formula & symmetry & functional & formation energy [eV/atom] \\
\hline
Tl2CuBrCl3 & Immm & r²SCAN+rVV10 & -0.94 \\
Ba$_2$Rh$_5$As$_4$ (barium rhodium arsenide) & Fmmm & DFT (r2SCAN) & -0.75 \\